{"formula": "monoclinic ZrO2", "sg": "P21/c", "case": "molybdenum replacing zirconium, charge +1, spin 1/2, about C1 symmetry, nucleus: Zr with 7 O at 2.03 to 2.28 Å, 3.32 Å from the atom with the most spin", "xc": "HSE06", "remark": "hardly checked against measurements for such a metal; the isotropic part is numerically unsure by about 3 MHz; the isotropic part lacks core polarization", "isotropic hyperfine parameter a for zirconium-91 [MHz]": -5.30}